{"compound": "Ba2MgUO6", "space_group": "Fm-3m", "system": "K substituting for Ba, 1 in 8", "method": "DFT-r2SCAN", "unit-cell parameter a [Å]": 8.375, "mean distance between the dopant and its 12 nearest neighbours [Å]": 3.013, "change in average atomic volume [%]": -0.561}
{"compound": "BaMg2PtSi (barium magnesium platinum silicide)", "space_group": "I4mm, tetragonal", "system": "neutral Si self-interstitial (Si_i), 25 atoms/cell", "method": "DFT-r2SCAN", "remark": "doubtful: the average over energy may be far from the value at the Fermi level itself, and can even change the other way", "electronic DOS in a window of about ±0.4 eV centered on the Fermi energy [states/eV per atom]": 0.367}
{"compound": "Ti3TaAl8", "space_group": "Amm2", "system": "neutral Ti vacancy (site 1 of 3), 36-atom cell, from the pure elements", "method": "DFT-HSE06", "remark": "doubtful: it includes the strain energy of another functional's geometry", "defect formation energy [eV]": 2.1}
{"compound": "Ti2Co3Ni4Al5 intermetallic", "space_group": "P4mm, tetragonal", "system": "Ir incorporated on the Co sublattice (IrCo) (site 2 of 3), Ir doping level: 8.33%", "method": "r2SCAN+SOC", "electronic DOS in a window of about ±0.4 eV centered on the Fermi energy [states/eV per atom]": 0.647}
{"compound": "rutile tungsten dioxide", "space_group": "P42/mnm, tetragonal", "system": "(1 0 1) surface, 4.7 Å slab", "method": "OFR2", "remark": "doubtful: it includes the strain energy of another functional's geometry", "γ_surf [J m⁻²]": 1.4}
{"compound": "InGa2Te3 (indium gallium telluride)", "space_group": "C2/m, monoclinic", "system": "free-standing 2D crystal, 2-layer slab", "method": "rev-vdW-DF2", "ionization potential (IP) [eV]": 5.2}
{"compound": "BiSb5Se4S2Te3", "space_group": "P1, triclinic", "method": "DFT-r2SCAN", "remark": "doubtful: it includes the strain energy of another functional's geometry", "E_f [eV/atom]": -0.2}
{"compound": "YPd2ZnGa2 intermetallic", "space_group": "P-3m1, trigonal", "system": "(11-20) surface, 4.3 Å slab", "method": "PET-OMat-S (machine-learned potential)", "γ_surf [J m⁻²]": 1.1}